First-principles data

Task: estimate the PBE0-D3(BJ)//ωB97X-D3(BJ) result for the dissociative attachment process e + GeCl3(NCO) → Cl + GeCl2(NCO)⁻ in the gas phase (remark: not checked against measurements).
Answer: minimum energy thermochemically required for the reaction at 0 K 0.01 eV